## tetragonal Ti2Pt [I4/mmm], cobalt substituting for platinum, 1 in 9
DFT-HSE06 results
ΔE_sub: 2.24 eV

## tetragonal CsAuBr3 perovskite [I4/mmm]
DFT-PBEsol results
average volume per atom: 33.1 Å3/atom

## Hf6RhSn2 [P-62m], Sc substituting for Hf (13-fold site), 1 in 18
r2SCAN+rVV10 results
density of states within about 0.4 eV of the Fermi energy: 0.755 states/eV per atom

## orthorhombic InAlN2 [Pna21], (010) facet, 13.3 Å film
DFT-r2SCAN results
surface energy per unit area: 1.96 J/m^2

## La2AgCu4Ge3 [P-4m2]
DFT-r2SCAN results
cell parameter a: 4.297 Å
unit cell dimension c: 9.964 Å

## trigonal Ti5TaAl2C4 [P-3m1]
HSE03 results
density of states within about 0.4 eV of the Fermi energy: 0.289 states/eV per atom

## RhSn2, (101)-cut slab, about 11 Å thick, with Pb for the outermost Sn
MS-PBEl results
density of states within about 0.2 eV of the Fermi energy: 0.554 states/eV per atom

## Pd [Fm-3m], Zr substituting for Pd, 1 in 27
r2SCAN+D3(BJ)-ATM results
density of states within about 0.4 eV of the Fermi energy: 1.403 states/eV per atom